First-principles data

According to vdW-DF2, Ag2HgSiS2Se2 [C2] (remark: without LO-TO splitting) has a top zone-centre optical mode of 444 1/cm. At the r2SCAN level, BaMgO2 [P4/nmm] shows an E_form of -2.83 eV atom⁻¹.